First-principles data

compound; system; functional; remark; energy of the crystal that it was cut from relative to the bulk monoclinic (P21/c) phase [meV per cation]
a free-standing (111) film of 8 cation layers cut from polar orthorhombic (Pca21) HfO2; polar axis c, in-plane lattice relaxed, with areas as cut, bare; one-shot HSE06 on r2SCAN+rVV10 orbitals and geometries; not checked against measurements; 71.9
a free-standing (101) film of 5 cation layers cut from tetragonal (P42/nmc) Hf0.5Zr0.5O2; indexed on a 3.6 × 3.6 × 5.2 Å cell, Hf and Zr in alternate planes, with 4 HF taken up on each face per 45 Å² cell; one-shot HSE06 on r2SCAN+rVV10 orbitals and geometries; not checked against measurements; 125.9
Pbcn ZrO2 (111) slab in vacuum (5 cation layers); top and bottom surfaces each with 2 H2O added per 48 Å², Miller indices of the 5.0 × 5.6 × 5.2 Å cell; LDA on r2SCAN+rVV10 geometries; not checked against measurements; 198.1